First-principles data

Pd₂ThS₄ (space group I4₁/a, No. 88) by DFT-r2SCAN => magnetic moment 0.00 Bohr magnetons per atom
Pd6Ga2O9 (space group P2/m) by DFT-r2SCAN => magnetic moment 0.00 Bohr magnetons per atom
NiWO₄ (space group P1̄, No. 2) by r2SCAN+U => magnetic moment 0.00 Bohr magnetons per atom
ScH₃ (space group R3̄c, No. 167) by DFT-r2SCAN => magnetic moment 0.00 Bohr magnetons per atom
As₂SeS₂ (space group P2₁, No. 4) by r2SCAN+rVV10 => magnetic moment 0.00 Bohr magnetons per atom
Ca(OF₂)₂(PF₆)₂ (space group P1̄, No. 2) by r2SCAN+rVV10 => magnetic moment 0.00 Bohr magnetons per atom
Cs₅SnP₃ (space group Pnma, No. 62) by DFT-r2SCAN => magnetic moment 0.00 Bohr magnetons per atom
Li2ZnBr4 (space group Pnma) by r2SCAN+rVV10 => magnetic moment 0.00 Bohr magnetons per atom
Sr4Ca2Cd3Sb6 (space group Pm) by r2SCAN+rVV10 => magnetic moment 0.00 Bohr magnetons per atom
KNbO₃ (space group R3̄, No. 148) by r2SCANh => magnetic moment 0.00 Bohr magnetons per atom
TiAg₇Cd₃Al₃B₄ (space group P3m1, No. 156) by DFT-r2SCAN => magnetic moment 0.00 Bohr magnetons per atom
Na8Cu4Ti3SnO16 (space group P-1) by r2SCAN+U (remark: the magnetic order is undecided) => magnetic moment 0.12 Bohr magnetons per atom
CsZnVO4·H2O (space group P1) by DFT-r2SCAN => magnetic moment 0.00 Bohr magnetons per atom
ZnIn₃AsSe₄ (space group P1, No. 1) by r2SCAN+rVV10 => magnetic moment 0.00 Bohr magnetons per atom
Sn3Sb2Te2 (space group R-3m) by vdW-DF3-opt2 => magnetic moment 0.00 Bohr magnetons per atom
BiGaTe (space group R3̄m, No. 166) by r2SCAN+rVV10 => magnetic moment 0.00 Bohr magnetons per atom